Calculated properties

With r2SCAN, we obtain for Ru substituting for Fe in Fe3Al2Ge in P63/mmc (1 in 18) a density of electronic states g(E) within roughly 0.4 eV on either side of the Fermi level of 0.471 states/eV per atom, a spin polarization near the Fermi level of -21.21 %, a total spin moment m_s of the cell of 32.73 μ_B and a largest atomic spin magnetic moment of 2.174 μ_B. Calculations on Mg2Ir5B2As in P4/mbm, #127 with MS-B86bl yield a density of electronic states g(E) within roughly 0.4 eV on either side of the Fermi level of 0.253 states/eV per atom. With r2SCAN, we obtain for PuCu2Si2 in I4/mmm, #139 (remark: not the ground state) a density of electronic states g(E) within roughly 0.4 eV on either side of the Fermi level of 0.635 states/eV per atom, a spin polarization near the Fermi level of 60.50 % and a largest atomic spin magnetic moment of 4.798 μ_B. With PBEsol, we obtain for a V_S^0 center in La3Sb2S in P-3m1, #164 (supercell of 24 atoms) a density of electronic states g(E) within roughly 0.4 eV on either side of the Fermi level of 0.483 states/eV per atom. With PBEsol, we obtain for an In_Mg center in MgSc3Au2 in Pmc2_1, #26 (1 out of 4) a density of electronic states g(E) within roughly 0.4 eV on either side of the Fermi level of 0.701 states/eV per atom. With r²SCAN+rVV10, we obtain for a W_Fe center in L12 FePd3 (1 out of 8) a density of electronic states g(E) within roughly 0.4 eV on either side of the Fermi level of 0.710 states/eV per atom, a spin polarization near the Fermi level of -42.40 %, a total spin moment m_s of the cell of 32.2 μ_B and a largest atomic spin magnetic moment of 3.660 μ_B. Calculations on an Ag_Rh^0 center in RhAg7 in Fm-3m, #225 (supercell of 32 atoms) with r2SCAN yield a density of electronic states g(E) within roughly 0.4 eV on either side of the Fermi level of 0.326 states/eV per atom. With LDA, we obtain for LaAg2O4 in I4_1/a, #88 a density of electronic states g(E) within roughly 0.4 eV on either side of the Fermi level of 0.478 states/eV per atom. With PBEsol, we obtain for a Ca_Mg center in SrMgTiPt2 in I-4m2, #119 (1 out of 5) a density of electronic states g(E) within roughly 0.4 eV on either side of the Fermi level of 0.877 states/eV per atom. Calculations on a v_V^0 center (site 2 of 2) in VSb2Se4 in C2/m, #12 (supercell of 28 atoms) with rVV10 (remark: doubtful: it relaxed to a cell whose proportions differ from the given one's by over 8%) yield a density of electronic states g(E) within roughly 0.4 eV on either side of the Fermi level of 0.405 states/eV per atom, a spin polarization near the Fermi level of 88.78 %, a total spin moment m_s of the cell of 7 μ_B and a largest atomic spin magnetic moment of 2.336 μ_B. With PBEsol, we obtain for a Pb_Al center in LaYAgAl in P4mm, #99 (1 out of 8) a density of electronic states g(E) within roughly 0.4 eV on either side of the Fermi level of 0.731 states/eV per atom. With r²SCAN+SOC, we obtain for a neutral Hf vacancy (next to 4 Cu and 9 Hf) in Hf4RhCu in P4/mmm (24-atom cell) a density of electronic states g(E) within roughly 0.4 eV on either side of the Fermi level of 0.831 states/eV per atom. Calculations on a V_Sn^0 center (site 4 of 6) in Sn3Ge3Si in Cm, #8 (supercell of 42 atoms) with optB88-vdW (remark: doubtful) yield a density of electronic states g(E) within roughly 0.4 eV on either side of the Fermi level of 0.193 states/eV per atom. Calculations on a Cu_Co center in CoAg2Al2 in R3m, #160 (1 out of 7) with r2SCAN yield a density of electronic states g(E) within roughly 0.4 eV on either side of the Fermi level of 0.389 states/eV per atom, a spin polarization near the Fermi level of -19.33 %, a total spin moment m_s of the cell of 9.685 μ_B and a largest atomic spin magnetic moment of 1.710 μ_B. Calculations on LaPtGe2 in P2_1/m, #11 with HSE06 yield a density of electronic states g(E) within roughly 0.4 eV on either side of the Fermi level of 0.288 states/eV per atom. With MS-B86bl, we obtain for a V_Ru^0 center in Nb6RuIn in Pm-3, #200 (supercell of 32 atoms) a density of electronic states g(E) within roughly 0.4 eV on either side of the Fermi level of 0.903 states/eV per atom. Calculations on an Al_Ga center in Ti4Ru5Ga in P4/mmm, #123 (1 out of 4) with r2SCAN yield a density of electronic states g(E) within roughly 0.4 eV on either side of the Fermi level of 0.276 states/eV per atom. With r²SCAN+D3(BJ)-ATM, we obtain for a Na_Sb center in famatinite-type Cu3SbSe4 (1 out of 4) a density of electronic states g(E) within roughly 0.4 eV on either side of the Fermi level of 0.502 states/eV per atom. Calculations on a Li_i^0 center in V2SnO6 in P-31m, #162 (supercell of 27 atoms) with PBEsol yield a density of electronic states g(E) within roughly 0.4 eV on either side of the Fermi level of 0.447 states/eV per atom, a spin polarization near the Fermi level of 70.11 %, a total spin moment m_s of the cell of 6.627 μ_B and a largest atomic spin magnetic moment of 0.990 μ_B. Calculations on Y2AgCu4Ga3 in P-4m2, #115 with BEEF-vdW yield a density of electronic states g(E) within roughly 0.4 eV on either side of the Fermi level of 0.551 states/eV per atom. With r²SCAN+rVV10, we obtain for a Pd_i^0 center in Y2PdAu3Ga4 in P-4m2, #115 (supercell of 30 atoms) a density of electronic states g(E) within roughly 0.4 eV on either side of the Fermi level of 0.415 states/eV per atom. Calculations on Sr3IrN3 in P6_3/m, #176 with TM yield a density of electronic states g(E) within roughly 0.4 eV on either side of the Fermi level of 0.635 states/eV per atom. With r2SCAN, we obtain for a neutral O interstitial in Sr8BiSb5 in I-4 (28-atom cell) a density of electronic states g(E) within roughly 0.4 eV on either side of the Fermi level of 0.547 states/eV per atom. Calculations on ordered Hf0.5Ti0.5Ni2 in F-43m, #216 with HSE06 yield a density of electronic states g(E) within roughly 0.4 eV on either side of the Fermi level of 0.615 states/eV per atom.